| formula | system | method | remark | modification-induced vacuum level shift, measured against the potential deep inside the slab [eV] |
|---|---|---|---|---|
| initially bare amorphous Al2O3, after replacing 5.4 O per nm² by 2 F each | 1.11 nm² cell | HSE06//r2SCAN+rVV10 | a rebuilt layer, which a real surface needn't reach; one patch of a glass that a learned potential made; the slab may be too thin | 1.75 |